Simulation summary

[r2SCAN] CsMg₂O₁₀P₃ (Pbcn, #60): electron effective mass along c = 0.45 m_e, electron mass parallel to the b-axis = 0.52 m_e, electron effective mass along a = 0.55 m_e